First-principles data

* W (Im-3m), surface step with line direction [001] on the (110) plane, unreconstructed, one layer high, from the vicinal (310) surface with terraces 4.5 Å wide: r2SCAN+rVV10 on rescaled PBEsol geometries (remark: this method missed its lab check) step formation energy per period 960 meV, step formation energy per length 303.0 meV/Å
* Y_Al in a-Al2O3 between molybdenum electrodes with (110) surfaces, 2.7 Å from the electrode's outer plane at interface 1, at a site bonded to 4 O, 8.9×10¹³ per cm²: r2SCAN meta-GGA (remark: one site in one model; includes a wider rearrangement of the stack; not checked against measurements) formation energy at the electrode's Fermi level (against hcp Y and fcc Al) -1.08 eV
* low-density non-crystalline SiO2, one CH4 molecule: rev-vdW-DF2 on r2SCAN+rVV10 geometries (remark: not checked against measurements; the glass is a bond-switching model) solution energy at the lowest site (from the free gas, negative if bound, median over 5 cells) -0.28 eV
* low-density amorphous InGaZnO4 (5.53 g/cm³), O atom (neighbours Ga at 1.81 Å (which has 4 O), In at 2.11 Å (6 O), In at 2.34 Å (5 O); 3.36 Å from the defect) at an O vacancy (charge +2; the missing O was bonded to 1 Ga and 2 Zn; nearest metals Zn at 2.3 Å, Ga at 2.3 Å, Ga at 3.0 Å, Zn at 3.2 Å and Ga at 3.8 Å): LAK on r2SCAN geometries (remark: such values missed their lab check; a learned potential made the glass; includes a lasting rearrangement of the glass) quadrupole coupling C_Q of ¹⁷O 4.45 MHz, field-gradient asymmetry η 0.69
* bare Ru(0001) vs. methylated amorphous SiO2 standing in for SiOCH, σ(Si-CH3) = 2.8 nm⁻², σ(OH) = 1.4 nm⁻², initial uptake of RuO4 after the inhibitor 1,3-dimethylimidazol-2-ylidene (100 Pa; a layer with a one-molecule gap in each cell wherever it stays), precursor at 10 Pa: transition-state theory on rev-vdW-DF2//r2SCAN+rVV10 (no better than guessing on published processes) (remark: this method missed its lab check on sticking probabilities; first steps on ideal surfaces, not a film's selectivity; one patch of a glass that a learned potential made; the slab may have a lower form; this approach missed its lab check on selectivity; uptake on Ru(0001) may be too high; uptake on SiOCH may be too low) log10 of the uptake rate on Ru(0001) over that on SiOCH (150 °C) 13.8, log10 of the uptake rate on Ru(0001) over that on SiOCH (250 °C) 11.9, log10 of the uptake rate on Ru(0001) over that on SiOCH (350 °C) 10.6
* Si(111) with all other surface sites terminated by H, reaction CH3* + H* → CH4(g) (recombinative desorption) at two neighbouring top atoms (Si-CH3 and Si-H), 1.15 nm² cell: r2SCAN+rVV10 change in the cell's outward dipole (at the transition state, from the surface before the step) 0.13 e Å, Hirshfeld charge of the reacting H atom (at the transition state) 0.02 e, Hirshfeld charge of the reacting C atom (at the transition state) -0.15 e
* single K atom on freestanding monolayer 1H-MoSe2 with a V_Mo defect: RPBE on r2SCAN+rVV10 geometries (remark: not checked against measurements; assumes that the spin changes freely) barrier to pass through the sheet from where it lands 2.58 eV
* C (Fd-3m), substitutional As, charge +1, no free-carrier scattering, 1e20 defects/cm³, 300 K, relaxation-time approximation: PBEsol (partly with r2SCAN force constants) + T-matrix and Boltzmann transport (remark: the same calculation in r2SCAN missed its lab check on dopants that give free carriers; from a small supercell, whose images affect the defect strongly) phonon frequency (below which 50% of the heat is carried) 7.7 THz, phonon mean free path (below which 50% of the heat is carried) 190 nm